KNa2PO3S (Cm), -1.5% biaxial strain in the (001) plane; DFT (PBEsol); lowest Γ-point phonon frequency excluding acoustic modes (imaginary reported as negative) 89.00 cm^-1; relative permittivity ε_r (electronic contribution, averaged over directions) 2.832; n_avg (long-wavelength limit, mean over directions) 1.683
ordered CsAu3Se1.5S0.5 (Cm), on the lattice of Fr2Au6Se3S; r2SCAN meta-GGA; lowest Γ-point phonon frequency excluding acoustic modes (imaginary reported as negative) 14.33 cm^-1